Simulation summary

[r2SCAN] SrMg5P4 [P-3m1], at 300 K: cubic forces at classical thermal displacements percent of harmonic = 19, four phonon percent of heat carrying phonons scattering = 13, tunnelling percent of conductivity = 11
[HSE06] SmOBr [P4/nmm], electrons as charge carriers: Seebeck coefficient at 300 K (doping 1e+18 per cm³) = -444 μV/K, Seebeck coefficient at 300 K (doping 1e+19 per cm³) = -250 μV/K, Seebeck coefficient at 300 K (doping 1e+20 per cm³) = -91 μV/K, Seebeck coefficient at 300 K (doping 1e+21 per cm³) = -89 μV/K